Calculated properties

| crystal | space group | method | lowest optical phonon at the zone centre (negative if imaginary) [cm⁻¹] |
|---|---|---|---|
| hexagonal BaGeAs | P$\bar{6}$m2 | GGA-PBEsol | 89.29 |
| tetragonal Ti$_3$IrRh$_2$ | P4/mmm | MACE-MPA-0 (machine-learned potential) | 53.16 |